DFT results

- scheelite-type LuVO4 (I41/a), +1.5% shear strain between [001] and [100]: r²SCAN mean distance to the nearest neighbour 1.823 Å, shortest distance from V to its first shell of neighbours 1.727 Å, longest distance from V to its first shell of neighbours 1.731 Å
- Au2ZnIn3 (Pn-3m): rSCAN density of states within about 0.4 eV of the Fermi level 0.333 states/eV per atom
- C18H14O2Se2 (P-1), in the C18H14O2S2 lattice: rVV10 hole mass (harmonic mean over directions) 1.373 m_e
- ZnSnO3 (P4/mbm): rigid-ion Morse (force field) shear modulus (Hill average) 59.22 GPa, Young's modulus (Hill average) 157.5 GPa, elastic constant C11 228.0 GPa, elastic constant C12 130.0 GPa, elastic constant C13 75.37 GPa, elastic constant C33 380.2 GPa